Calculated properties

DFT-r2SCAN run on molybdenum (Im-3m), S-F pair (S on the Mo site, F displaced off-centre within a vacant Mo site), separated by 5.00 Å, their lattice sites by 4.46 Å, no host atom adjacent to both, 5 Mo around F, 108-site supercell finished: nearest S–Mo separation = 2.53 Å, S off-site displacement = 0.33 Å